Calculated properties

Q: What does DFT-PBEsol give for Li₃Sb (trilithium antimonide) (Fm3̄m) ((001)-plane biaxial strain: -0.8%)?
A: The lowest optical phonon at the zone centre (negative if imaginary) is 174.0 cm⁻¹.